Computed values

formula; system; theory; activation energy relative to the separately adsorbed reactants [eV]
reaction Me-amd* + O* → CH3NC(CH3)NCH2* + OH* on Ir(111); Me-amd: N,N'-dimethylacetamidinate; RPBE//rev-vdW-DF2; 1.38